DFT results

compound & symmetry & case & method & remark & result \\
\hline
Ir$_2$Si & I4/mmm & in the unit cell of Pt$_2$Si & SCAN & - & density of states within about 0.2 eV of the Fermi level 0.783 states/eV per atom; mean Fermi velocity 6.989 10⁵ m/s \\
MgY$_2$ & P4/mmm & - & HSE06 hybrid DFT & - & density of states within about 0.2 eV of the Fermi level 1.040 states/eV per atom \\
Au$_2$CuSn & Pm & - & HSEsol & - & density of states within about 0.2 eV of the Fermi level 0.271 states/eV per atom \\
WNb3CN2 & Imm2 & - & DFT-LDA & - & density of states within about 0.2 eV of the Fermi level 0.366 states/eV per atom \\
MgSi$_5$ & P$\bar{6}$m2 & - & r2SCAN meta-GGA & - & density of states within about 0.2 eV of the Fermi level 0.370 states/eV per atom; Drude plasma energy (mean over directions) 12.44 eV; Drude plasma energy (in the basal plane) 13.41 eV; Drude plasma energy (along c) 10.23 eV; resistivity times mean free path, ρλ (mean over directions) 5.010 10⁻¹⁶ Ω m²; resistivity times mean free path, ρλ (in the basal plane) 4.460 10⁻¹⁶ Ω m² \\
ZrTiSn & P4/nmm & - & HSE06 hybrid DFT & - & density of states within about 0.2 eV of the Fermi level 0.695 states/eV per atom \\
Ti$_6$PtAu & Pm$\bar{3}$ & in the unit cell of Ti$_6$PtIn & rSCAN & - & density of states within about 0.2 eV of the Fermi level 1.120 states/eV per atom \\
MoRuP & P$\bar{6}$2m & in the unit cell of ZrRuP & HSE06 hybrid DFT & - & density of states within about 0.2 eV of the Fermi level 0.665 states/eV per atom \\
CaRu$_2$Al$_3$ & P4/mmm & - & TM & - & density of states within about 0.2 eV of the Fermi level 0.557 states/eV per atom \\
YZrZn$_2$ & Fm$\bar{3}$m & - & r2SCAN meta-GGA & - & density of states within about 0.2 eV of the Fermi level 0.937 states/eV per atom; mean Fermi velocity 2.589 10⁵ m/s; Drude plasma energy (mean over directions) 3.208 eV; resistivity times mean free path, ρλ (mean over directions) 15.26 10⁻¹⁶ Ω m² \\
BaMnGa$_2$Ge & P4/mmm & biaxial ε$_∥$ = +1.2%, (100) plane & N12 & - & density of states within about 0.2 eV of the Fermi level 0.437 states/eV per atom; energy relative to the unstrained cell 4.101 meV/atom; mean in-plane stress, positive in tension 2.704 GPa \\
V$_2$CGe & P6$_3$/mmc & - & DFT (PBEsol) & - & density of states within about 0.2 eV of the Fermi level 0.658 states/eV per atom \\
TaNb$_3$Mo$_3$Al & R3 & - & SCAN & - & density of states within about 0.2 eV of the Fermi level 0.614 states/eV per atom \\
Sr2Ru4Ge2AsP & Amm2 & +2% biaxial strain in the (100) plane, other dimensions held & rev-vdW-DF2 & doubtful & density of states within about 0.2 eV of the Fermi level 0.456 states/eV per atom \\
cubic tetranickel nitride & - & (001)-plane biaxial strain: +2.4%, cell clamped out of plane & DFT (PBEsol) & - & density of states within about 0.2 eV of the Fermi level 1.705 states/eV per atom; spin polarisation near the Fermi level -51.87 %; largest spin moment on one atom 0.690 μB; energy relative to the unstrained cell 18.61 meV/atom; mean in-plane stress, positive in tension 11.51 GPa \\
YRuPO & P4/nmm & - & DFT-LDA & - & density of states within about 0.2 eV of the Fermi level 0.325 states/eV per atom \\
Hf$_2$Mo & Cmcm & - & WC & - & density of states within about 0.2 eV of the Fermi level 1.119 states/eV per atom \\
α-Ta2C & P-3m1 & +1.6% biaxial strain in the (11-20) plane & r2SCAN meta-GGA & - & density of states within about 0.2 eV of the Fermi level 0.232 states/eV per atom; energy relative to the unstrained cell 11.91 meV/atom; mean in-plane stress, positive in tension 8.367 GPa \\
AuVS2 & R-3m & - & HSE06 hybrid DFT & - & density of states within about 0.2 eV of the Fermi level 0.291 states/eV per atom; mean Fermi velocity 3.889 10⁵ m/s \\
HfZrSe2Te2 & C2/m & -0.8% biaxial strain in the (100) plane & rVV10 & - & density of states within about 0.2 eV of the Fermi level 0.180 states/eV per atom; energy relative to the unstrained cell 1.101 meV/atom; mean in-plane stress, positive in tension -0.750 GPa \\
MoSi2-type Au$_2$Al & - & biaxial ε$_∥$ = +2%, (110) plane & r2SCAN meta-GGA & - & density of states within about 0.2 eV of the Fermi level 0.217 states/eV per atom; mean Fermi velocity 12.44 10⁵ m/s; mean in-plane stress, positive in tension 2.712 GPa \\
TaTiN & P4/nmm & - & TPSS & - & density of states within about 0.2 eV of the Fermi level 0.944 states/eV per atom \\
Nb4Co3Ir & I4/mmm & -4.5% uniaxial strain along [110] & HSE06 hybrid DFT & - & density of states within about 0.2 eV of the Fermi level 0.747 states/eV per atom; energy relative to the unstrained cell 8.783 meV/atom; uniaxial stress, positive in tension -4.309 GPa \\
Mn$_2$GaBi$_3$ & P$\bar{4}$m2 & - & r2SCAN meta-GGA & - & density of states within about 0.2 eV of the Fermi level 0.522 states/eV per atom; spin polarisation near the Fermi level -32.97 %; largest spin moment on one atom 4.168 μB \\
MgCd$_2$Te$_3$ & P$\bar{3}$m1 & - & r2SCAN meta-GGA & - & density of states within about 0.2 eV of the Fermi level 0.291 states/eV per atom \\
Sr2Ir2AlSi & P4mm & -4.5% biaxial strain in the (001) plane, other dimensions held & DFT (PBEsol) & - & density of states within about 0.2 eV of the Fermi level 0.602 states/eV per atom; energy relative to the unstrained cell 65.98 meV/atom; mean in-plane stress, positive in tension -10.96 GPa \\
MoNiAl2 & Fm-3m & +3% biaxial strain in the (001) plane & HSE03 & - & density of states within about 0.2 eV of the Fermi level 0.734 states/eV per atom; mean Fermi velocity 4.420 10⁵ m/s; mean in-plane stress, positive in tension 7.564 GPa \\
NiLi3 & P4/mmm & on the lattice of NiAu3 & WC+SOC & - & density of states within about 0.2 eV of the Fermi level 0.500 states/eV per atom; mean Fermi velocity 5.153 10⁵ m/s \\
SrPt$_2$ & Fd$\bar{3}$m & - & DFT (PBEsol) & - & density of states within about 0.2 eV of the Fermi level 0.694 states/eV per atom; shear modulus (Hill average) 59.38 GPa; Young's modulus (Hill average) 155.6 GPa; elastic constant C11 200.0 GPa; elastic constant C12 105.2 GPa; elastic constant C44 69.06 GPa \\
Pb$_2$Fe$_2$OS$_2$F$_2$ & I4/mmm & biaxial ε$_∥$ = -3%, (001) plane & r2SCAN+rVV10 & doubtful: the run may have ended in a false, metastable or unconverged electronic or spin state & density of states within about 0.2 eV of the Fermi level 0.221 states/eV per atom; spin polarisation near the Fermi level -96.32 % \\
MgTiCu$_2$Ga$_2$ & P$\bar{3}$m1 & in the unit cell of MgScCu$_2$Ga$_2$ & BEEF-vdW & - & density of states within about 0.2 eV of the Fermi level 0.377 states/eV per atom \\
ordered Sn$_{0.5}$Ge$_{2.5}$C & R3m & biaxial ε$_∥$ = -0.75%, (0001) plane & r2SCAN meta-GGA & - & density of states within about 0.2 eV of the Fermi level 0.057 states/eV per atom; energy relative to the unstrained cell 1.253 meV/atom; mean in-plane stress, positive in tension -1.445 GPa \\